First-principles data

compound & space group & case & functional & result \\
\hline
TaNbGaC (tantalum niobium gallium carbide) & Pc & 2:2 superlattice & PBEsol & mean density of states in a window of roughly ±0.4 eV centred on EF 0.333 states/eV per atom \\
ZnSnTe2 (zinc tin telluride) & P-3m1 & 3:3 superlattice & PBEsol & mean density of states in a window of roughly ±0.4 eV centred on EF 0.257 states/eV per atom \\
Pt-Rh-Co compound PtRhCo8 & P2_1/m & 2:2 superlattice & SOGGA & mean density of states in a window of roughly ±0.4 eV centred on EF 1.228 states/eV per atom; spin polarization ratio near the Fermi energy -46.99 %; largest on-site spin moment 1.717 μ_B \\
PbSnCa2AsP & P4mm & 1:1 superlattice & WC & mean density of states in a window of roughly ±0.4 eV centred on EF 0.242 states/eV per atom \\